r2SCAN predicts that substitutional Zr on the Hf site in zircon-type HfSiO4 (remark: this charge state isn't settled) has a nearest-neighbour Zr–O distance, charge state +1 of 2.11 Å and a Zr dopant offset from the lattice site at q = +1 of 0.05 Å.
ωB97M-V with measured sublimation enthalpies predicts that the reaction Ir(EtCp)(cod)(g) + 9/2 CH3CH(CH3)OH(g) → Ir(s) + 9/2 CH3C(CH3)O(g) + 15/2 C2H4(g) (cod: 1,5-cyclooctadiene) (remark: this method missed its lab check) has a Δ_rH(298 K) of 5.19 eV.
rev-vdW-DF2 gives cleavage of the bond between Al and the N(CH3)2 ligand in Al(N(CH3)2)Br* yielding AlBr* and N(CH3)2* on Al-terminated γ-TiAl(110) an Al-N bond length in the transition state (breaking bond) of 3.39 Å, a ν‡ (magnitude of the imaginary frequency, fixed slab) of 66 cm⁻¹, a net adsorbate charge at the transition state from Bader analysis of -1.12 e and a zero-point energy contribution to the forward activation barrier of -0.04 eV.
B2GP-PLYP-D3(BJ)//ωB97X-D3(BJ) predicts that the gas-phase dissociation dmp → (CH3)2NCH2CH2CH + H (parent molecule: 3-dimethylaminopropyl radical) (remark: not checked against measurements; a ground state's spin is unsure) has a bond dissociation energy at 0 K of 4.56 eV.
HSE06 predicts that a Ti vacancy in a stack of orthorhombic Hf0.5Zr0.5O2 between TiN(111) electrodes with 5.6 more O per nm² (in the electrode's outer plane at interface 1, at a site bonded to 3 N + 3 O, 6.3×10¹³ per cm²) (remark: one site in one model; run without spin; a hybrid's energy for a metal is a doubtful reference; not checked against measurements) has a formation energy at the electrode's Fermi level (against hcp Ti) of 1.04 eV.
HSE06 on r2SCAN+rVV10 geometries predicts that a slab model of the monoclinic Hf0.5Zr0.5O2 (-111) surface (P21/c, free-standing, 2 cation layers) (Hf and Zr in alternate planes, with 4 H2O taken up on each face per 44 Å² cell) (remark: not checked against measurements) has a relative energy ΔE taking the bulk m-phase (P21/c) and isolated H2O at 0 K as zero of -208.9 meV per cation.
a collision-limit estimate on CCSD(T)//PBE0-D3(BJ) with Lindemann falloff gives the gas-phase reaction BH2N(C(CH3)(NCH3))(CH3) → BHN(C(CH3)(NCH3))(CH3) + H (remark: not checked against measurements) a lg(k_upper / s⁻¹) at 300 °C, 100 Pa of N2 of -15.9.
r2SCAN+rVV10 gives pseudomorphic zinc on magnesium (0001) (1 monolayer) a vacuum level relative to the Fermi level of 4.32 eV, a nearest-neighbor distance from the first layer to substrate Mg of 2.86 Å and a layer-resolved Hirshfeld spin moment per atom of the top layer, absolute value of 0.00 μ_B.
RPBE//rev-vdW-DF2 predicts that TaBr4(a) → TaBr3(a) + Br(a) on the Si-terminated (10-12) face of TaSi2 has a forward activation barrier from the adsorbed reactant of 0.00 eV.
ωB97X-D3(BJ) gives the gas-phase insertion TS for SiH(CH3)3 + SiH2 → CH3Si(CH3)2SiH3 (singlet path) a magnitude of ν_imag of 190 cm⁻¹ and a Hirshfeld fragment charge (first reactant) of 0.15 e.
RPBE//rev-vdW-DF2 gives CHCCHCO* dissociation to CCCHCO* + H* at the (0001) surface of cobalt (remark: not checked against measurements) an energy change of the surface reaction, each species adsorbed on its own of 0.40 eV.
RPBE//r2SCAN+rVV10 gives bare Cu(110) (0.72 nm² cell) a vacuum level relative to the Fermi level of 4.30 eV.
ωB97M-V//r2SCAN+rVV10 gives the reaction O-H* + Ru(tmm)(CO)3 → O-Ru(CO)3(tmm·H)* (Ru(tmm)(CO)3 = tricarbonyl(trimethylenemethane)ruthenium) at a full inhibitor layer of bis(dimethylamino)dimethylsilane (bound by SiMe2(NMe2)2 + H* → SiC4H12N* + C2H7N; 1.7 per nm²), less one molecule per cell, on amorphous HfO2 with 6.7 OH per nm² (1.19 nm² cell) (remark: not checked against measurements; one patch of a glass that a learned potential made) a ΔE_TS (vs. separated reactants) of 0.70 eV, a transition-state energy relative to the adsorbed state of 1.67 eV, a shift of the transition-state energy by the inhibitor, inhibited less uninhibited surface, each at its best site of 0.15 eV and a reaction energy to the adsorbed products, relative to the separated reactants of -0.56 eV.
RPBE-D3//r2SCAN+rVV10 gives PCl3 adsorbed on fluorinated α-Al2O3(0001), with 15.3 bridging F per nm² (coverage 0.73 per nm², intact) (remark: not checked against measurements) an adsorption energy, negative when adsorption is favourable of -0.31 eV.
PBE0-D3(BJ)//ωB97X-D3(BJ) predicts that non-resonant production of the fragment ion pair Sn⁺ + O2CH⁻ by electron impact on gaseous Sn(O2CH) (remark: not checked against measurements) has a thermodynamic threshold energy at 0 K of 7.80 eV.
rev-vdW-DF2//r2SCAN+rVV10 gives the etch step (*Si)SiF3 + HF(g) + HF(g) → *SiH + HF(g) + SiF4(g) (HF breaking the last Si-Si back bond, with a second HF as the proton's relay; once the site has reacted with 2 HF) on Si(111), with one H on each top Si atom (1.15 nm² cell) (remark: r2SCAN+rVV10 missed its lab check on barriers) an intrinsic barrier from the adsorbed state of 1.70 eV, an apparent activation barrier relative to the separated reactants of 1.09 eV and a reverse activation energy from an intermediate of 3.13 eV.
HSE06 on r2SCAN+rVV10 geometries gives wurtzite AlN with In on 41.7% of the cation sites (stress-free, one quasi-random Al28In20N48 cell, uniform polarization reversal through the layered hexagonal structure) a calculated bandgap (at the transition state) of 2.41 eV.
rev-vdW-DF2 gives Al(CH2CHCH2)(N(CH3)2) adsorbed on Al/Ir-terminated IrAl(110) a nearest surface Ir distance from adsorbate Al of 2.47 Å, a shortest Al_ads–Al_surf distance of 2.71 Å, a nearest surface Ir distance from adsorbate C of 2.19 Å, a nearest surface Al distance from adsorbate N of 2.12 Å, a longest C–C bond in the adsorbed species of 1.52 Å and an Al-C bond length of the adsorbed species of 2.07 Å.
r2SCAN-D4//ωB97X-D3(BJ) predicts that the gas-phase reaction Mo(cyclo[CH2CHCHCHCHCHCH])(CO)2 + SiF(OH)(OSiH3)2 → MoH(cyclo[CH2CHCHCHCHCHCH])(OSiF(OSiH3)2)(CO)2 (second reactant: a molecular model of a silanol beside a fluoride; surface modeled: silica) (remark: not checked against measurements) has an enthalpy of the singlet transition state relative to the separated reactants at 298 K of -33.5 kJ/mol.
rev-vdW-DF2//r2SCAN+rVV10 gives F/O/Mo(110) (3.6 F nm⁻² adsorbed after ½ ML O in threefold hollows with 2×1 order) (1.12 nm² cell) (remark: r2SCAN+rVV10 missed its lab check on level shifts) a vacuum level relative to the Fermi level of 5.84 eV and a modification-induced work function change, ΔΦ of 0.51 eV.
optB88-vdW//r2SCAN+rVV10 gives (2,4-dimethylpentadienyl)(ethylcyclopentadienyl)ruthenium adsorbed on β-Si3N4(0001) slab carrying 6.0 OH and 6.0 NH surface groups per nm² (1.50 nm² cell) (remark: not checked against measurements; the slab has a lower form) a molecular adsorption energy (negative if bound) of -1.14 eV.
r2SCAN + T-matrix and Boltzmann transport predicts that substitutional H on the O site in cassiterite (SnO2) (charge +1, no free-carrier scattering, 1e20 defects/cm³, averaged over directions) (remark: this method missed its lab check on dopants that give free carriers; the defect's scattering is probably a little low; rough, as a distortion around the defect is nearly unstable) has a lattice thermal conductivity at 300 K with a boundary scattering length of 20 nm of 10.4 W m⁻¹ K⁻¹, a lattice thermal conductivity at 300 K with a boundary scattering length of 100 nm of 17.5 W m⁻¹ K⁻¹ and a lattice thermal conductivity at 300 K with a boundary scattering length of 1000 nm of 24.6 W m⁻¹ K⁻¹.
r2SCAN predicts that interstitial-site F at the 70° asymmetric boundary joining (10 -6 -4 1) and (8 -6 -2 -9) grain surfaces in Ru (hcp) (site ranked 42 of 79 from the most stable by a learned potential, 0.99 solute atoms per nm²) (remark: it moved off that site as it relaxed) has a shortest F-Ru contact of 2.11 Å, a Bader partial charge on the F solute of -0.73 e and a Voronoi volume of the F solute of 12.1 Å³.
HSE06 on r2SCAN geometries gives titanium-doped SnO2 (space group P42/mnm) with 4.17% of the tin substituted (1.1×10²¹ dopant atoms/cm³) (periodic array of neutral dopants, at the undoped r2SCAN lattice, no spin-orbit coupling) (remark: not checked against measurements) a number of itinerant carriers in the host bands per dopant of 0.00, a calculated intrinsic band gap of the host material of 2.828 eV and a calculated E_g between filled and empty bands (doped supercell, sampled k-points) of 2.929 eV.
transition-state theory on rev-vdW-DF2//r2SCAN+rVV10 gives the reaction BuSH → C4H9S* + H* (by C-H scission; BuSH = butanethiol) on bare Pt(111) (1.07 nm² cell, gas at 10 Pa) (remark: this method missed its lab check on sticking probabilities; its electronic state is in doubt; with estimated vibrations) a log10 k_fwd (k_fwd in s⁻¹, adsorbed reactant) at 250 °C of 4.7.
RPBE//rev-vdW-DF2 gives SiH3SiHSiH3 adsorbed on Si-terminated CoSi2(111) precovered with 6.3 CH2CHCH2 per nm² (1.12 nm² cell) (remark: the same calculation in rev-vdW-DF2 missed its lab check on clean surfaces; the surface itself rearranges; an adsorbed state may be short-lived; the search may have missed a lower arrangement of the layer) an E_form using SiH4 gas and H2 gas as references of 1.85 eV.
r2SCAN+rVV10 predicts that a surface O atom (bonded to 2 Si, and to Mo of the adsorbate; 0.8 Å below the adsorbate-free surface's top heavy atom; one of 2 alike) beside reacted Mo(NMe2)4 (split into C6H18MoN3 (on O) and C2H6N (on Si)) on dehydrated amorphous SiO2 with strained, exposed Si sites and 1.4 free OH/nm² (coverage 0.69 per nm²) (remark: one small patch, and a learned potential made the glass; the surface is metastable, as it has a lower form; other products may be lower) has a smallest bonded O–Si distance of 1.67 Å, a largest bonded O–Si distance of 1.74 Å and an O–Mo bond length to the adsorbate of 2.49 Å.
HSE06 gives the nitrogen-on-oxygen substitutional defect in InGaZnO4 (amorphous, low density, 4.75 g/cm³) (at an O site originally bonded to Ga at 1.86 Å, Ga at 1.89 Å, In at 2.23 Å, Fermi level at the conduction band minimum, against ½N2 and ½O2) (remark: a learned potential made the glass; not checked against measurements, and a related check on crystals missed; one site in one model) a defect formation energy, q = -1 of 3.44 eV.
r2SCAN on HSE06 geometries predicts that Sb on Si's site in Si2N2O in Cmc21 (charge 0, spin 1/2, about C1 symmetry, nucleus: Si with 1 O at 1.63 Å and 3 N at 1.69 to 1.72 Å, 3.07 Å from the atom with the most spin) (remark: the isotropic part lacks core polarization) has a ²⁹Si isotropic hf coupling (A_xx + A_yy + A_zz)/3 of 8.78 MHz and a ²⁹Si dipolar hyperfine coupling T (A∥ = a_iso + 2T) of -0.83 MHz.
scalar-relativistic MP2 gives an isolated pair of neutral Al and Ru atoms (lowest electronic state found, head-on collision, by centre-of-mass energy) (remark: not checked against measurements; less sure, as one determinant describes the pair poorly) a minimum internuclear distance at a collision energy of 300 eV of 0.749 Å.
r2SCAN ΔSCF on r2SCAN+rVV10 geometries gives a Si atom (in Cl2Si; bonded to 2 Cl, and to Si and Ge of the surface) of reacted SiCl2 (inserted into a surface Ge-Si bond) on H-terminated Si0.5Ge0.5(100)-(2×1) (one H per dimer atom) (coverage 0.82 per nm²) (remark: not checked against measurements; one random arrangement of the alloy; other products may be lower) a Si 2p3/2 binding energy shift relative to Si bonded to 2 Cl in gas-phase SiCl2 of -3.32 eV, a Si 2p3/2 initial-state shift vs. Si bound to 2 Cl in SiCl2(g) of -0.41 eV and a Si 2p3/2 BE shift due to final-state effects, referenced to Si with 2 bonded Cl neighbors in SiCl2 vapor of -2.91 eV.
ωB97X-D3(BJ) gives gaseous ZrCl3(NC4H8)⁻ (doublet, anion of: trichloro(pyrrolidino)zirconium) a ZPE correction of 3.316 eV.